DFT results

With r2SCAN meta-GGA, we obtain for a Si dangling bond (backed by three Si) with B in place of the Si near the interface of SiO2 on Si0.75Ge0.25(001) strained to Si (0.8 Å into the Si0.75Ge0.25 from interface 2) (remark: one site in one model; not checked against measurements) a passivation reaction energy (negative if exothermic) exchanging atoms with α-rhombohedral B and Si (Fermi level at mid-gap of Si0.75Ge0.25) of 0.79 eV.
Calculations on a Si dangling bond (backed by two O and one Si) with B in place of the Si near the interface of SiO2 on Si(111) (in the amorphous SiO2, 1.4 Å away from interface 1) with HISS (remark: one site in one model; not checked against measurements) yield a passivation reaction energy (negative if exothermic) exchanging atoms with α-rhombohedral B and Si (Fermi level at mid-gap of Si) of -0.55 eV.